Compound & Symmetry & Case & Functional & Remark & ³⁵Cl isotropic hyperfine coupling constant [MHz] & Axial part b of the chlorine-35 hyperfine interaction (where A∥ = a + 2b) [MHz] \\
\hline
monoclinic zirconium oxide & - & Cl at the O position, charge +2, spin 1/2, on the O site with 3 Zr at a mean 2.09 Å, about C1 symmetry, nucleus: Cl with 2 O at 2.40 to 2.60 Å and 4 Zr at 2.45 to 2.95 Å, part of the defect, 2.4 Å from the atom with the most spin & HSE06 & this charge is never the stable one; the isotropic part lacks core polarization; in a test radical the isotropic part was over 25% off the all-electron value & 48.8 & 32.5 \\
wurtzite AlN & P63mc & Cl on N's site, charge -1, spin 1/2, about Cs symmetry, nucleus: Cl with 4 Al at 2.10 to 2.36 Å, part of the defect, 2.31 Å from the atom with the most spin & DD-PBE0 on HSE06 geometries & the isotropic part lacks core polarization & -0.91 & 6.57 \\
gallium(III) arsenide (GaAs) & - & Cl at the As position, charge +1, spin 1/2, about C3v symmetry, nucleus: Cl with 3 Ga at 2.58 to 2.60 Å, part of the defect, 3.04 Å from the atom with the most spin & HSE06 & this charge is never the stable one; the isotropic part lacks core polarization; in a test radical the isotropic part was over 25% off the all-electron value & 132 & 6.77 \\
cubic diamond (carbon) & - & Cl on a lattice site, charge 0, spin 3/2, about C2v symmetry, nucleus: Cl with 4 C at 1.72 to 2.05 Å, part of the defect, 2.05 Å from the atom with the most spin & DD-PBE0 on HSE06 geometries & the ground state is unsure; the isotropic part lacks core polarization & 360 & -15.8 \\
4H-carborundum & - & interstitial O atom neighboring Cl at the C position, 4H polytype, charge 0, spin 1/2, on the quasi-cubic site of C, about Cs symmetry, nucleus: Cl with 2 Si at 2.10 to 2.21 Å and 1 O at 2.29 Å, part of the defect, 2.21 Å from the atom with the most spin & DD-PBE0 on HSE06 geometries & the isotropic part lacks core polarization & 80.6 & 0.51 \\